Relaxed structures from a DFT study of interstitial O near the interface of amorphous HfO2 on amorphous SiO2

They can include metastable forms and reference structures, such as a clean host or a free molecule. Learned potentials proposed many of the starting structures, and made any amorphous part.

A periodic cell (Hf40O151Si35, charge +2), relaxed in HSE06:
226
Lattice="11 0 0 0 11 0 0 0 24.3671" pbc="T T T"
O 6.982 3.731 0.096
Si 7.937 2.42 0.184
Hf 7.994 7.375 0.169
Hf 3.352 10.805 0.158
O 1.174 3.271 0.535
O 0.964 8.633 0.809
O 6.967 1.323 0.945
Hf 4.352 7.575 0.852
O 9.258 2.842 1.08
Hf 10.561 4.598 1.102
O 1.713 0.265 1.32
O 6.232 8.069 1.256
O 8.719 5.85 1.51
O 8.905 8.743 1.461
Hf 7.203 10.108 1.466
Hf 10.81 10.59 1.48
O 4.006 0.977 1.815
O 3.528 9.33 1.77
O 8.942 0.203 2.001
Hf 2.272 2.16 2.018
O 0.71 5.854 2.199
O 3.415 6.766 2.444
O 4.166 3.436 2.61
Hf 5.643 2.009 2.681
O 0.117 1.353 2.834
Hf 1.423 7.759 2.801
O 5.793 10.88 2.858
O 7.363 3.06 3.009
O 0.032 9.27 3.002
Hf 9.208 1.945 3.105
O 9.845 4.143 3.219
Hf 7.941 5.005 3.228
O 1.498 3.443 3.381
O 7.417 9.239 3.434
Hf 3.678 10.473 3.371
Hf 9.218 8.397 3.457
O 6.044 5.501 3.636
Hf 4.062 5.233 3.71
O 2.556 1.053 3.879
Hf 0.484 5.026 4.237
O 10.892 7.115 4.205
O 2.468 8.841 4.224
O 8.161 0.691 4.371
O 8.303 6.738 4.391
O 5.366 1.516 4.677
O 2.281 5.983 4.724
Hf 6.563 10.406 4.824
Hf 1.126 1.937 4.974
O 4.622 9.833 5.023
O 10.014 2.305 5.147
O 4.703 6.71 5.298
O 4.082 4.062 5.441
O 9.406 9.135 5.356
O 7.683 4.454 5.484
O 0.314 0.179 5.757
O 1.274 3.824 5.78
Hf 6.642 6.233 5.756
O 10.276 5.294 5.906
Hf 3.567 8.294 5.854
O 6.635 8.409 5.859
Hf 9.223 0.379 6.073
Hf 9.903 7.279 6.12
Hf 4.456 2.235 6.349
O 2.454 1.674 6.607
Hf 9.179 3.642 6.576
Hf 2.638 5.032 6.639
O 7.299 10.803 6.654
O 8.236 6.669 7.085
O 0.527 7.971 7.081
O 8.437 1.883 7.176
O 6.477 8.493 7.235
O 2.747 9.672 7.275
Hf 0.756 10.03 7.297
O 3.115 6.91 7.356
O 4.894 0.537 7.462
O 5.923 2.862 7.612
O 5.08 8.581 7.557
O 9.769 10.346 7.788
O 0.033 3.042 8.006
O 3.418 3.632 7.99
O 5.884 5.758 8.023
O 1.222 5.46 8.084
Hf 6.795 1.016 8.225
Hf 1.817 2.212 8.53
O 8.854 4.238 8.489
O 0.902 0.425 8.732
Hf 1.693 7.356 8.792
Hf 4.031 10.401 8.908
Hf 7.854 6.005 8.968
Hf 5.128 3.973 9.262
Hf 10.818 4.578 9.313
Hf 4.936 7.296 9.331
O 9.826 6.439 9.358
O 3.347 1.229 9.505
O 3.304 8.481 9.474
O 0.46 8.889 9.517
O 6.051 10.331 9.479
O 8.411 1.11 9.653
O 6.934 7.574 9.784
Hf 10.053 10.82 9.763
O 3.866 5.766 9.936
O 5.964 2.171 10.058
O 6.891 4.6 10.179
O 1.381 3.487 10.301
O 1.153 6.28 10.533
Hf 7.962 2.885 10.631
O 9.067 9.253 10.647
O 9.829 3.654 10.935
Hf 10.444 7.681 10.925
O 3.989 3.606 11.007
Hf 7.043 9.312 10.996
O 10.808 0.888 11.172
O 3.922 10.542 11.243
O 5.113 8.281 11.277
Hf 4.175 1.633 11.436
Hf 2.599 5.03 11.509
O 9.016 6.646 11.916
Hf 0.273 2.585 11.957
O 7.286 10.908 12.069
Si 4.205 9.274 12.212
O 2.363 1.864 12.367
O 7.819 2.42 12.478
O 0.376 7.947 12.595
O 5.41 1.533 12.932
O 1.054 4.337 12.982
O 3.508 5.88 13.016
O 7.291 8.203 12.967
O 2.955 8.685 13.035
Si 6.975 1.151 13.053
Si 8.429 7.054 13.341
O 5.261 9.713 13.389
O 0.335 1.895 13.821
Si 1.861 1.413 13.889
O 1.999 10.844 14.003
Si 0.082 7.636 14.146
O 7.738 5.856 14.157
Si 6.195 8.642 14.155
O 9.674 4.168 14.278
O 9.478 7.81 14.319
Si 0.264 4.581 14.448
Si 4.347 6.025 14.39
O 5.386 7.287 14.39
Si 2.339 9.345 14.403
O 7.469 0.824 14.543
O 5.083 4.598 14.614
O 0.46 6.161 14.63
O 2.817 2.163 14.919
O 1.003 8.656 14.971
Si 8.421 4.764 15.154
O 7.082 9.331 15.308
O 3.429 9.325 15.586
O 7.239 3.811 15.748
O 0.732 3.909 15.831
O 3.501 6.3 15.754
Si 7.676 10.809 15.762
Si 5.623 3.911 15.989
O 4.957 2.464 16.3
O 9.205 10.905 16.303
Si 3.408 2.014 16.418
O 9.135 5.481 16.406
O 3.103 0.528 16.933
O 0.297 1.471 16.856
O 6.784 0.255 17.015
Si 0.902 2.972 17.138
Si 3.355 9.957 17.075
O 5.092 4.837 17.225
Si 4.23 6.221 17.211
O 2.502 2.939 17.39
O 5.356 7.358 17.444
Si 10.016 0.685 17.482
O 4.741 9.831 17.813
Si 8.958 5.749 17.981
O 2.335 9.096 17.98
O 7.672 6.617 18.248
Si 6.156 10.396 18.207
O 9.153 1.831 18.267
O 3.117 6.519 18.348
O 0.164 3.493 18.487
O 10.245 6.549 18.515
Si 6.462 7.555 18.606
O 7.014 9.077 18.585
O 10.423 10.627 18.641
O 8.717 4.366 18.764
Si 9.689 3.134 19.079
Si 2.599 7.902 19.052
O 6.002 0.35 19.474
O 1.233 7.612 19.803
Si 10.687 7.25 19.888
O 5.903 7.135 20.071
Si 9.9 10.215 20.118
O 3.647 8.407 20.197
O 9.861 8.608 20.211
O 8.441 10.82 20.43
Si 7.035 0.564 20.669
O 9.658 2.929 20.703
O 7.194 2.149 20.827
O 10.473 6.205 21.116
Si 4.716 7.572 21.077
O 10.901 10.835 21.239
Si 8.339 2.919 21.649
O 3.921 6.301 21.689
O 7.784 4.383 22.049
O 6.347 10.977 21.996
O 5.404 8.502 22.244
O 0.962 1.834 22.61
Si 0.391 0.303 22.683
O 2.549 4.119 22.729
O 5.165 4.238 22.658
Si 10.607 6.59 22.672
Si 3.834 5.15 22.836
O 0.956 7.535 22.762
Si 6.148 9.742 22.97
O 8.518 2.103 23.064
O 1.677 10.254 23.089
Si 6.634 4.665 23.164
O 9.369 7.447 23.177
Si 1.936 2.816 23.469
O 6.678 6.187 23.636
O 10.709 5.316 23.677
Si 1.603 8.651 23.674
O 3.21 8.61 23.826
O 7.492 9.349 23.785
O 10.426 0.018 23.919
O 3.077 1.839 24.086
O 5.289 10.314 24.247
O 3.859 5.904 24.26

A periodic cell (Hf40O151Si35, charge +1, net moment 1 μB), relaxed in HSE06:
226
Lattice="11 0 0 0 11 0 0 0 24.3671" pbc="T T T"
O 7.025 3.691 0.065
Hf 8.031 7.363 0.119
Si 7.985 2.382 0.168
Hf 3.296 10.755 0.242
O 0.786 8.693 0.482
O 1.183 3.278 0.568
O 7.034 1.263 0.929
Hf 4.329 7.594 0.904
O 9.304 2.825 1.055
Hf 10.605 4.657 1.129
O 6.24 8.024 1.211
O 1.59 0.251 1.284
Hf 10.799 10.307 1.261
O 9.043 8.723 1.377
O 8.728 5.848 1.482
Hf 7.27 10.096 1.462
O 9.059 0.154 1.94
O 3.965 0.883 1.89
O 3.428 9.278 1.883
Hf 2.21 2.101 2.071
O 0.652 5.891 2.299
O 4.182 3.372 2.511
O 3.445 6.7 2.488
Hf 5.654 1.953 2.688
O 0.212 9.104 2.947
O 5.838 10.792 2.921
O 0.204 1.516 2.976
Hf 9.267 1.911 3.033
O 7.382 3.012 2.954
O 9.832 4.133 3.208
Hf 7.905 4.959 3.184
Hf 1.646 7.633 3.24
O 7.563 9.149 3.275
O 1.602 3.518 3.421
Hf 9.352 8.276 3.388
Hf 3.718 10.462 3.505
O 5.975 5.476 3.614
Hf 3.985 5.056 3.664
O 2.536 1.005 3.942
O 8.183 0.619 4.307
Hf 0.387 5.005 4.326
O 8.337 6.67 4.31
O 10.916 7.119 4.422
O 2.755 8.771 4.486
O 5.345 1.691 4.622
O 2.194 5.989 4.613
Hf 6.673 10.08 4.82
Hf 1.107 1.989 4.982
O 9.978 2.322 5.164
O 4.699 10.166 5.213
O 3.882 3.887 5.341
O 9.281 9.126 5.271
O 7.668 4.401 5.399
O 6.165 8.167 5.432
Hf 6.558 6.201 5.624
O 4.499 6.282 5.572
O 0.252 0.159 5.764
O 1.264 3.873 5.82
Hf 9.181 0.39 5.956
O 10.185 5.311 6.035
Hf 4.151 8.351 6.117
Hf 9.802 7.328 6.232
Hf 4.447 2.191 6.33
O 2.41 1.621 6.629
Hf 9.097 3.638 6.578
Hf 2.748 5.158 6.581
O 7.327 10.686 6.646
O 8.025 6.67 7.031
O 0.493 8.064 7.105
O 8.448 1.806 7.176
O 2.811 9.768 7.341
Hf 0.917 10.06 7.26
O 3.137 7.033 7.422
O 4.909 0.577 7.558
O 5.931 2.892 7.561
O 9.63 10.049 7.818
O 3.409 3.66 7.948
O 5.088 8.725 7.89
O 9.032 8.883 7.863
O 0.013 3.091 8.006
O 1.268 5.507 8.041
O 5.803 5.754 8.132
Hf 6.788 1.001 8.225
Hf 1.815 2.264 8.482
O 8.795 4.232 8.504
O 0.619 0.515 8.609
Hf 1.686 7.398 8.796
Hf 7.782 6.016 8.95
Hf 4.092 10.325 8.967
Hf 5.115 4.008 9.221
O 9.79 6.496 9.249
Hf 10.825 4.639 9.251
Hf 4.914 7.355 9.344
O 3.215 1.192 9.508
O 0.432 8.973 9.546
O 3.194 8.493 9.64
O 6.151 10.439 9.563
O 8.488 1.125 9.666
O 6.945 7.591 9.811
O 3.772 5.795 9.921
Hf 10.118 10.881 9.918
O 5.972 2.187 10.007
O 6.87 4.619 10.208
O 1.381 3.539 10.291
O 1.071 6.275 10.5
Hf 7.968 2.925 10.595
O 9.092 9.287 10.713
O 9.843 3.679 10.904
Hf 10.421 7.676 10.895
O 3.99 3.627 10.975
Hf 7.07 9.337 11.004
O 10.879 0.867 11.318
O 5.131 8.328 11.281
O 3.946 10.575 11.252
Hf 4.164 1.661 11.387
Hf 2.613 5.073 11.452
O 8.995 6.638 11.886
Hf 0.292 2.672 11.95
O 7.335 10.896 12.145
Si 4.203 9.3 12.211
O 2.376 1.91 12.364
O 7.826 2.435 12.445
O 0.363 7.909 12.572
O 5.412 1.555 12.878
Si 6.975 1.18 13.044
O 1.047 4.376 12.984
O 3.52 5.899 12.998
O 7.278 8.197 12.972
O 2.933 8.719 13.01
Si 8.413 7.043 13.315
O 5.241 9.725 13.409
O 0.352 1.983 13.828
Si 1.859 1.446 13.873
O 1.937 10.87 13.973
O 7.729 5.84 14.132
Si 0.069 7.625 14.124
Si 6.193 8.659 14.155
O 9.68 4.172 14.279
O 9.464 7.791 14.295
Si 4.35 6.033 14.374
O 5.388 7.301 14.412
Si 2.299 9.376 14.369
Si 0.269 4.588 14.454
O 7.407 0.903 14.57
O 5.087 4.603 14.602
O 0.455 6.169 14.657
O 2.835 2.143 14.921
O 0.972 8.673 14.937
Si 8.418 4.765 15.139
O 7.085 9.375 15.292
O 3.389 9.355 15.552
O 7.243 3.808 15.738
O 3.501 6.293 15.744
Si 7.686 10.851 15.741
O 0.743 3.923 15.841
Si 5.628 3.905 15.969
O 9.241 10.945 16.21
O 4.977 2.451 16.286
Si 3.429 2.006 16.416
O 9.122 5.488 16.394
O 0.337 1.466 16.842
O 3.123 0.532 16.965
Si 3.378 9.957 17.049
O 6.879 0.258 17.067
Si 0.929 2.971 17.131
O 5.091 4.818 17.212
Si 4.228 6.201 17.199
Si 10.035 0.682 17.427
O 2.53 2.948 17.381
O 5.348 7.337 17.455
O 4.806 9.818 17.697
Si 8.955 5.733 17.972
O 2.388 9.088 17.976
O 9.182 1.825 18.223
Si 6.194 10.362 18.198
O 3.116 6.489 18.337
O 7.643 6.553 18.257
O 0.197 3.476 18.488
O 10.223 6.565 18.493
Si 6.457 7.519 18.615
O 7.031 9.032 18.579
O 10.39 10.587 18.568
O 8.75 4.344 18.752
Si 2.615 7.88 19.038
Si 9.718 3.11 19.061
O 5.986 0.267 19.495
O 1.233 7.592 19.748
Si 10.688 7.24 19.872
O 5.907 7.115 20.085
Si 9.916 10.218 20.075
O 3.653 8.375 20.194
O 9.897 8.613 20.213
O 8.447 10.787 20.416
Si 7.034 0.514 20.675
O 9.678 2.872 20.676
O 7.207 2.101 20.799
O 10.464 6.18 21.084
Si 4.722 7.553 21.091
O 10.951 10.907 21.122
Si 8.36 2.861 21.622
O 3.933 6.284 21.708
O 7.812 4.327 22.002
O 6.354 10.962 22.02
O 5.398 8.496 22.248
Si 0.456 0.336 22.582
O 1.016 1.872 22.585
Si 10.666 6.599 22.634
O 1.041 7.517 22.564
O 5.2 4.226 22.657
O 2.6 4.113 22.794
Si 3.879 5.144 22.871
O 1.756 10.289 22.93
O 8.541 2.057 23.038
Si 6.122 9.735 23
Si 6.685 4.627 23.133
O 9.426 7.461 23.139
Si 1.966 2.81 23.521
Si 1.61 8.677 23.489
O 6.777 6.155 23.557
O 10.795 5.37 23.69
O 10.454 0.016 23.777
O 7.489 9.345 23.787
O 3.189 8.616 23.855
O 3.07 1.805 24.159
O 3.939 5.92 24.281
O 5.25 10.284 24.271

A periodic cell (Hf40O151Si35, charge +1, net moment 1 μB), relaxed in HSE06:
226
Lattice="11 0 0 0 11 0 0 0 24.3671" pbc="T T T"
O 7.025 3.691 0.065
Hf 8.031 7.363 0.119
Si 7.985 2.381 0.168
Hf 3.296 10.755 0.242
O 0.785 8.693 0.481
O 1.183 3.278 0.568
O 7.034 1.262 0.929
Hf 4.329 7.594 0.904
O 9.304 2.825 1.055
Hf 10.605 4.657 1.129
O 6.24 8.024 1.211
O 1.589 0.251 1.284
Hf 10.799 10.307 1.261
O 9.043 8.723 1.377
O 8.728 5.848 1.482
Hf 7.27 10.096 1.462
O 9.058 0.153 1.94
O 3.964 0.883 1.891
O 3.428 9.278 1.883
Hf 2.209 2.1 2.071
O 0.651 5.89 2.299
O 4.182 3.372 2.511
O 3.444 6.7 2.488
Hf 5.654 1.953 2.688
O 0.212 9.103 2.946
O 5.837 10.792 2.921
O 0.204 1.515 2.976
Hf 9.267 1.911 3.034
O 7.382 3.012 2.954
O 9.831 4.133 3.208
Hf 7.905 4.958 3.184
Hf 1.645 7.632 3.241
O 7.562 9.149 3.275
O 1.601 3.517 3.422
Hf 9.351 8.276 3.388
Hf 3.717 10.462 3.505
O 5.974 5.476 3.614
Hf 3.985 5.056 3.664
O 2.536 1.004 3.943
O 8.184 0.619 4.308
Hf 0.387 5.005 4.326
O 8.336 6.67 4.309
O 10.915 7.119 4.422
O 2.755 8.771 4.486
O 5.345 1.691 4.622
O 2.193 5.988 4.613
Hf 6.673 10.081 4.82
Hf 1.106 1.989 4.983
O 9.977 2.322 5.164
O 4.698 10.166 5.213
O 3.882 3.888 5.341
O 9.281 9.126 5.271
O 7.668 4.401 5.399
O 6.165 8.168 5.432
Hf 6.558 6.202 5.624
O 4.499 6.283 5.572
O 0.252 0.159 5.767
O 1.264 3.873 5.82
Hf 9.181 0.389 5.957
O 10.184 5.31 6.035
Hf 4.151 8.352 6.117
Hf 9.802 7.328 6.233
Hf 4.447 2.192 6.331
O 2.41 1.621 6.629
Hf 9.096 3.638 6.579
Hf 2.747 5.158 6.581
O 7.326 10.686 6.646
O 8.024 6.67 7.031
O 0.493 8.064 7.106
O 8.448 1.806 7.176
O 2.81 9.769 7.341
Hf 0.916 10.059 7.263
O 3.136 7.034 7.421
O 4.91 0.577 7.558
O 5.931 2.893 7.561
O 9.629 10.05 7.819
O 3.409 3.661 7.948
O 5.087 8.726 7.89
O 9.031 8.883 7.864
O 0.013 3.091 8.006
O 1.268 5.506 8.04
O 5.802 5.755 8.132
Hf 6.788 1.002 8.225
Hf 1.815 2.265 8.482
O 8.794 4.233 8.504
O 0.618 0.517 8.61
Hf 1.687 7.398 8.796
Hf 7.782 6.017 8.95
Hf 4.092 10.326 8.967
Hf 5.115 4.009 9.221
O 9.79 6.497 9.249
Hf 10.824 4.64 9.251
Hf 4.913 7.355 9.344
O 3.215 1.193 9.507
O 0.433 8.974 9.544
O 3.194 8.493 9.639
O 6.151 10.439 9.564
O 8.488 1.126 9.667
O 6.945 7.592 9.811
O 3.77 5.797 9.92
Hf 10.117 10.882 9.919
O 5.972 2.188 10.007
O 6.869 4.62 10.208
O 1.381 3.539 10.291
O 1.07 6.276 10.5
Hf 7.968 2.926 10.596
O 9.092 9.288 10.713
O 9.843 3.68 10.904
Hf 10.42 7.678 10.894
O 3.99 3.628 10.974
Hf 7.07 9.338 11.004
O 10.879 0.867 11.318
O 5.131 8.329 11.281
O 3.946 10.576 11.252
Hf 4.164 1.662 11.387
Hf 2.613 5.074 11.452
O 8.995 6.64 11.886
Hf 0.291 2.673 11.95
O 7.335 10.897 12.144
Si 4.203 9.301 12.211
O 2.376 1.911 12.364
O 7.825 2.437 12.446
O 0.363 7.911 12.571
O 5.411 1.556 12.877
Si 6.974 1.181 13.044
O 1.047 4.377 12.984
O 3.521 5.9 12.997
O 7.278 8.198 12.972
O 2.933 8.72 13.01
Si 8.413 7.044 13.315
O 5.241 9.726 13.409
O 0.351 1.984 13.828
Si 1.859 1.447 13.873
O 1.937 10.871 13.973
O 7.729 5.841 14.132
Si 0.069 7.627 14.124
Si 6.193 8.66 14.154
O 9.68 4.173 14.278
O 9.464 7.793 14.295
Si 4.35 6.034 14.373
O 5.388 7.301 14.412
Si 2.299 9.377 14.369
Si 0.269 4.589 14.453
O 7.406 0.904 14.57
O 5.086 4.604 14.602
O 0.454 6.17 14.655
O 2.835 2.144 14.921
O 0.972 8.674 14.937
Si 8.419 4.765 15.139
O 7.085 9.376 15.292
O 3.388 9.357 15.551
O 7.243 3.809 15.737
O 3.499 6.293 15.742
Si 7.686 10.851 15.741
O 0.743 3.924 15.84
Si 5.627 3.906 15.969
O 9.241 10.946 16.209
O 4.977 2.452 16.286
Si 3.428 2.007 16.416
O 9.124 5.486 16.393
O 0.337 1.467 16.842
O 3.121 0.533 16.965
Si 3.378 9.958 17.049
O 6.881 0.259 17.067
Si 0.929 2.972 17.131
O 5.09 4.82 17.21
Si 4.225 6.201 17.198
Si 10.034 0.683 17.427
O 2.53 2.949 17.38
O 5.342 7.339 17.456
O 4.806 9.82 17.695
Si 8.952 5.733 17.971
O 2.388 9.088 17.975
O 9.181 1.827 18.222
O 7.637 6.551 18.249
Si 6.195 10.363 18.198
O 3.112 6.488 18.336
O 0.196 3.478 18.487
O 10.218 6.569 18.493
Si 6.455 7.519 18.613
O 7.03 9.031 18.579
O 10.389 10.588 18.568
O 8.749 4.346 18.753
Si 2.613 7.879 19.037
Si 9.717 3.111 19.061
O 5.985 0.267 19.495
O 1.231 7.594 19.746
Si 10.686 7.242 19.872
O 5.907 7.114 20.084
Si 9.916 10.219 20.075
O 3.652 8.373 20.192
O 9.896 8.615 20.214
O 8.446 10.789 20.416
Si 7.034 0.515 20.675
O 9.678 2.873 20.676
O 7.206 2.102 20.799
O 10.463 6.18 21.083
Si 4.722 7.553 21.09
O 10.95 10.909 21.122
Si 8.36 2.861 21.622
O 3.933 6.283 21.708
O 7.812 4.328 22.002
O 6.353 10.962 22.02
O 5.397 8.496 22.247
Si 0.455 0.336 22.582
O 1.015 1.873 22.585
Si 10.666 6.599 22.634
O 1.041 7.517 22.563
O 5.199 4.226 22.657
O 2.6 4.113 22.794
Si 3.879 5.144 22.871
O 1.755 10.289 22.929
O 8.541 2.057 23.038
Si 6.121 9.734 23
Si 6.685 4.627 23.133
O 9.425 7.461 23.139
Si 1.965 2.81 23.521
Si 1.61 8.677 23.488
O 6.776 6.155 23.558
O 10.795 5.369 23.69
O 10.453 0.016 23.777
O 7.488 9.344 23.787
O 3.188 8.616 23.855
O 3.069 1.805 24.159
O 3.938 5.92 24.281
O 5.249 10.284 24.271

A periodic cell (Hf40O151Si35), relaxed in HSE06:
226
Lattice="11 0 0 0 11 0 0 0 24.3671" pbc="T T T"
O 7.085 3.685 0.135
Hf 8.058 7.4 0.063
Si 8.052 2.354 0.2
Hf 3.267 10.743 0.306
O 0.814 8.634 0.444
O 1.196 3.272 0.542
O 7.109 1.199 0.907
Hf 4.341 7.589 0.945
O 9.365 2.809 1.071
Hf 10.663 4.676 1.087
O 8.787 5.775 1.218
O 6.261 8.041 1.229
Hf 10.815 10.223 1.212
O 1.527 0.276 1.345
O 9.05 8.707 1.391
Hf 7.332 10.093 1.508
O 3.957 0.847 1.917
O 3.415 9.267 1.905
O 9.194 0.177 2.014
Hf 2.282 2.192 2.109
O 0.581 5.996 2.286
O 4.271 3.28 2.433
O 3.433 6.703 2.511
Hf 5.702 1.889 2.709
Hf 7.856 4.918 2.826
O 7.446 2.911 2.91
O 0.236 9.083 2.949
O 5.85 10.764 2.909
O 0.347 1.866 3.114
Hf 9.32 1.915 3.14
O 1.959 3.921 3.174
O 9.821 4.188 3.154
Hf 1.665 7.628 3.281
O 7.643 9.229 3.328
O 5.954 5.329 3.465
Hf 9.383 8.277 3.466
Hf 3.692 10.467 3.546
Hf 3.838 4.935 3.592
O 8.224 6.637 3.905
O 2.582 1.087 3.98
Hf 0.383 5.013 4.286
O 8.243 0.586 4.386
O 10.881 7.09 4.499
O 2.751 8.801 4.502
O 5.4 1.664 4.649
O 2.161 6.047 4.668
Hf 6.683 10.138 4.851
O 7.99 4.429 5.032
Hf 1.1 1.881 5.113
O 9.991 2.267 5.245
O 4.698 10.175 5.216
O 3.893 3.887 5.333
Hf 6.601 6.239 5.318
O 6.172 8.198 5.373
O 9.295 8.97 5.4
O 4.547 6.298 5.525
O 1.287 3.826 5.678
O 0.314 0.102 5.792
Hf 9.219 0.315 6.135
O 7.005 4.181 6.069
O 10.224 5.27 6.068
Hf 4.171 8.349 6.139
Hf 4.471 2.209 6.356
Hf 9.906 7.25 6.385
Hf 9.101 3.596 6.627
Hf 2.775 5.175 6.574
O 2.475 1.656 6.684
O 7.324 10.632 6.706
O 7.977 6.645 6.914
O 8.387 1.808 7.198
O 0.557 7.99 7.209
O 2.82 9.771 7.309
Hf 0.862 10.01 7.371
O 4.928 0.537 7.499
O 3.176 7.013 7.452
O 5.889 2.803 7.716
O 9.813 10.299 7.829
O 5.098 8.722 7.905
O 0.001 3.05 7.967
O 3.434 3.717 7.953
O 1.282 5.46 8.028
Hf 6.787 0.934 8.254
O 5.652 5.74 8.356
O 8.808 4.247 8.516
Hf 1.839 2.271 8.551
O 0.916 0.469 8.775
Hf 7.692 6.002 8.863
Hf 1.768 7.31 8.922
Hf 4.035 10.377 8.921
O 9.726 6.55 9.085
Hf 10.793 4.648 9.224
Hf 5.126 3.928 9.259
Hf 4.87 7.399 9.381
O 3.382 1.329 9.512
O 3.183 8.614 9.64
O 0.453 8.891 9.597
O 6.103 10.428 9.58
O 8.445 1.106 9.677
O 6.935 7.591 9.796
Hf 10.094 10.823 9.789
O 3.417 6.073 10.005
O 5.976 2.171 10.155
O 6.907 4.576 10.196
O 1.367 3.521 10.283
O 0.869 6.167 10.504
Hf 7.985 2.895 10.619
O 9.051 9.286 10.66
Hf 10.337 7.646 10.83
O 9.842 3.705 10.897
O 3.981 3.728 10.998
Hf 7.046 9.343 10.992
O 10.807 0.905 11.225
O 5.11 8.362 11.313
O 3.935 10.646 11.303
Hf 4.208 1.711 11.429
Hf 2.524 5.084 11.503
O 8.902 6.622 11.838
Hf 0.261 2.636 11.917
Si 4.179 9.348 12.227
O 7.279 10.878 12.175
O 2.369 1.947 12.364
O 7.871 2.411 12.48
O 0.315 7.849 12.512
O 5.426 1.6 12.955
O 1.006 4.379 12.993
O 7.226 8.192 12.972
O 2.893 8.74 12.989
Si 6.982 1.181 13.069
O 3.462 5.91 13.051
Si 8.354 7.023 13.276
O 5.189 9.732 13.467
O 0.33 1.975 13.816
Si 1.847 1.473 13.861
O 1.949 10.9 13.985
O 7.682 5.819 14.107
Si 0.025 7.611 14.068
O 9.42 7.764 14.246
Si 6.163 8.661 14.168
O 9.65 4.171 14.296
Si 2.252 9.386 14.345
Si 4.315 6.041 14.405
Si 0.237 4.593 14.452
O 5.363 7.301 14.453
O 7.431 0.894 14.592
O 5.054 4.609 14.628
O 0.421 6.177 14.662
O 2.813 2.172 14.924
O 0.899 8.697 14.866
Si 8.382 4.769 15.129
O 7.081 9.365 15.301
O 3.313 9.319 15.554
O 7.221 3.805 15.745
Si 7.71 10.83 15.744
O 0.719 3.934 15.845
O 3.483 6.29 15.791
Si 5.608 3.902 15.981
O 9.271 10.919 16.2
O 4.962 2.445 16.298
Si 3.41 2.007 16.411
O 9.067 5.522 16.378
O 0.338 1.47 16.838
O 3.103 0.528 16.95
Si 3.377 9.954 17.03
O 6.946 0.248 17.094
Si 0.921 2.978 17.126
O 5.088 4.81 17.238
Si 4.221 6.19 17.235
Si 10.041 0.677 17.419
O 2.521 2.949 17.384
O 5.336 7.33 17.502
O 4.842 9.843 17.602
Si 8.946 5.739 17.96
O 2.438 9.099 18.017
O 9.186 1.819 18.217
Si 6.201 10.366 18.194
O 7.651 6.567 18.299
O 3.115 6.475 18.38
O 0.193 3.476 18.49
O 10.23 6.561 18.463
O 7.003 9.031 18.628
O 10.399 10.586 18.562
O 8.748 4.341 18.729
Si 6.451 7.513 18.655
Si 9.712 3.109 19.054
Si 2.63 7.878 19.067
O 5.977 0.281 19.485
O 1.22 7.623 19.73
Si 10.682 7.245 19.843
O 5.912 7.087 20.12
Si 9.915 10.215 20.064
O 3.657 8.348 20.242
O 9.871 8.608 20.185
O 8.451 10.803 20.404
Si 7.03 0.518 20.669
O 9.67 2.881 20.67
O 7.207 2.104 20.811
O 10.474 6.177 21.048
Si 4.738 7.532 21.136
O 10.969 10.882 21.106
Si 8.365 2.859 21.636
O 3.97 6.252 21.756
O 7.821 4.32 22.042
O 6.351 10.957 22.005
O 5.426 8.488 22.267
O 1.077 7.523 22.499
Si 0.472 0.304 22.571
O 1.038 1.839 22.577
Si 10.711 6.594 22.597
O 5.229 4.189 22.734
O 2.637 4.076 22.797
Si 3.906 5.114 22.922
O 1.775 10.268 22.931
O 8.566 2.057 23.046
Si 6.108 9.757 23.017
O 9.466 7.461 23.099
Si 6.713 4.614 23.194
Si 1.981 2.78 23.523
Si 1.653 8.647 23.462
O 10.891 5.367 23.632
O 6.771 6.153 23.582
O 10.448 10.966 23.74
O 7.487 9.38 23.797
O 3.216 8.581 23.865
O 3.075 1.782 24.182
O 5.203 10.307 24.248
O 3.95 5.895 24.329
